At the PET-OMat-S (machine-learned potential) level, ordered K2CuP0.5Sb0.5 [Amm2] shows a bulk modulus of 21 GPa.

At the MACE-MPA-0 (machine-learned potential) level, Pd2AsTe [P-6m2] shows a volume of 20.1 Å³ per atom.